Calculated properties

formula  theory  remark  log10 of the high-pressure-limit rate constant (cm³ molecule⁻¹ s⁻¹) at 100 °C  log10 of the high-pressure-limit rate constant (cm³ molecule⁻¹ s⁻¹) at 200 °C  log10 of the high-pressure-limit rate constant (cm³ molecule⁻¹ s⁻¹) at 300 °C  log10 of the high-pressure-limit rate constant (cm³ molecule⁻¹ s⁻¹) at 400 °C
gas-phase ligand exchange between RhCl3 and BBr3 to form RhBrCl2 and BBr2Cl  transition-state theory with Eckart tunneling on r2SCAN-D4//ωB97X-D3(BJ)  not checked against measurements; in ωB97M-V at 300 °C it's limited by collisions, so only an upper bound; a ground state's spin is unsure; a lower saddle may exist; overstated, as the saddle lies below the reactants  -9.7  -9.6  -9.6  -9.8